Calculated properties

Within r2SCAN+D3(BJ), rhombohedral K<sub>3</sub>TeO<sub>3</sub>F<sub>3</sub> (space group R3) is found to have a CBM effective mass of 0.77 m₀. Within PBEsol+DMFT, tetragonal CrHg<sub>3</sub> (space group I4/mmm) (remark: not the ground state) is found to have a largest long-lived d-shell local moment in the paramagnetic state of 4.411 Bohr magnetons and a largest instantaneous d-shell magnetic moment of 4.477 Bohr magnetons.